r2SCAN meta-GGA gives LaW8C9 (space group Cc) (middle pair) a shortest La–La distance of 4.134 Å. r2SCAN meta-GGA predicts that La₂Nb₂₅C₂₇ (space group I4/mmm) (intermediate pair configuration) has a shortest La–La distance of 4.672 Å.